At the HSE06 level, Ba2Ti7O16 (space group R-3) shows a computed lowest direct bandgap of 4.08 eV and a computed electronic band gap Eg with SOC included of 4.00 eV.